Simulation summary

Al at the Σ5 (310)[001] symmetric tilt grain boundary in fcc Cu, substituting for Cu 2.1 Å from the boundary plane, one solute atom per 0.81 nm²; r2SCAN (remark: this method missed its lab check); E_seg vs. substitutional solute in bulk Cu (E_seg < 0: segregation favored): -0.01 eV